Calculated properties

Compound & Space group & Theory & Remark & Energy of mixing from BiI3 and SbI3 in the R-3 structure [meV/atom] \\
\hline
rhombohedral BiI6Sb & R-3 & AM05 & doubtful: it includes the strain energy of another functional's geometry & 0.423 \\
rhombohedral Bi3I12Sb & R3 & HSE06 & doubtful: it includes the strain energy of another functional's geometry & 0.470 \\